First-principles data

With r²SCAN+rVV10, we obtain for the reaction La-O + H2 → La-H + H-O of one molecule with one La-O bond in amorphous La2Si2O7 (at one 2.64 Å bond picked as typical, with the attacked La bonded to 8 O, and the leaving O to 1 Si and 3 La at angles of 94°, 98° and 113° to the bond, in the product) (remark: a learned potential made the glass; other bonds change too; the attacked bond doesn't fully break) a q_Bader(attacked La) of 2.18 e, an atoms-in-molecules (AIM) net charge of the leaving oxygen of -1.52 e, a partial charge (Bader) on the attacking H of the molecule of -0.63 e and a Bader charge on the transferred H atom of 0.66 e.
With r²SCAN+rVV10, we obtain for the reaction La-O + CH3OH → La-OCH3 + H-O of one molecule with one La-O bond in amorphous LaAlO3 (at one 2.37 Å bond picked for a low product, with the attacked La bonded to 6 O, and the leaving O to 4 La at angles of 96°, 115° and 138° to the bond, in the product) (remark: a learned potential made the glass; other bonds change too; the molecule splits at another bond first; the attacked bond doesn't fully break) a q_Bader(attacked La) of 2.13 e, an atoms-in-molecules (AIM) net charge of the leaving oxygen of -1.36 e, a Bader charge on the O atom of the molecule of -1.35 e and a Bader charge on the transferred H atom of 0.59 e.